First-principles data

unpassivated silicon (100) in the p(2×2) tilted-dimer structure, surface Si atom (bonded to 3 Si, and to C of the adsorbate; 0.3 Å below the adsorbate-free surface's top heavy atom) beside reacted AlMe2(OiPr) (split into C4H10AlO (on Si) and CH3 (on Si)), adsorbate coverage of 0.85 per nm² | r2SCAN ΔSCF on r2SCAN+rVV10 geometries (remark: its lab check passed, but had no case like this; other products may be lower) | Si 2p3/2 XPS binding energy referred to the vacuum level of the surface before adsorption and calibrated to a single measured peak 104.46 eV | Si 2p3/2 chemical shift referenced to the substrate's own Si 2p3/2 line 0.21 eV | ΔBE_initial(Si 2p3/2) vs. substrate peak 0.01 eV | final-state (screening) contribution to the Si 2p3/2 binding energy shift from the substrate line 0.20 eV